First-principles data

With PET-OMat-S (machine-learned potential), we obtain for Mo3Al [Immm] a bulk modulus of 204 GPa.